[r2SCAN with HSE06 band edges] Ca₂Ti₃O₈ (space group C2/m), nitrogen-for-oxygen substitution, 4i site at (0.1, 0, 0.41) (remark: further charges may be stable): PL FWHM (300 K, electron capture, initial charge 0) = 0.73 eV
[HSE] Y₂TeSe₂ (space group Immm), vacancy on the selenium sublattice (remark: further charges may be stable): (+2/+1) defect level above the top of the valence band = 1.41 eV, (+2/+1) defect level below the bottom of the conduction band = 0.73 eV, (+1/0) defect level above the top of the valence band = 1.88 eV, (+1/0) defect level below the bottom of the conduction band = 0.25 eV
[r²SCAN] UAs₂(001) slab (space group P4/nmm), outermost layer As, subsurface U: surface energy σ = 0.7 J/m^2
[HSE] ordered InAs₀.₈₇₅P₀.₁₂₅(100) slab (space group F4̄3m), outermost layer half a layer of In, subsurface 4 As, from the bulk band edges: E_vac − E_CBM = 4.3 eV
[r²SCAN] cubic Y₂O₃ (space group Ia3̄), vacancy on the yttrium sublattice complexed with a hydrogen interstitial (remark: the host may rearrange around v_Y–H_i(+1)): E_b (isolated defects minus complex) for V_Y (q = 0) + Hᵢ (q = +1) -> (V_Y-Hᵢ) (q = +1) = 1.19 eV
[HSE] RbTi₂Br₉ (space group P2/c), vanadium-for-titanium substitution: (+1/0) defect level above the top of the valence band = 0.06 eV, (+1/0) defect level below the bottom of the conduction band = 2.63 eV, (0/-1) defect level above the top of the valence band = 1.44 eV, (0/-1) defect level below the bottom of the conduction band = 1.25 eV
[r²SCAN] Hf₃CN₂(001) slab (space group Immm), outermost layer HfN, subsurface HfC: electron work function = 2.8 eV
[r²SCAN] NaBeAs (space group P63/mmc), (11-24) surface, ending in NaBeAs over NaBeAs: surface energy σ = 0.8 J/m^2